[r2SCAN] RuPt2 (I4/mmm): atomic volume = 14.7 Å^3/atom
[r2SCAN+rVV10] Cs2SCl6 (Fm-3m): E_above_hull = 0.0 meV/atom, atomization energy per atom = 2.70 eV atom⁻¹, mass per unit volume = 3.27 g cm⁻³